{"compound": "B1 KF", "method": "vdW-DF-cx", "lattice parameter a [angstrom]": 5.352, "expt.": "a = 5.347 Å (298 K)"}
{"compound": "β-Ge3N4", "space_group": "P63/m", "method": "HSE06+D3", "lattice parameter a [angstrom]": 7.990, "c [angstrom]": 3.064, "expt.": "a = 8.038, c = 3.074 Å (β)"}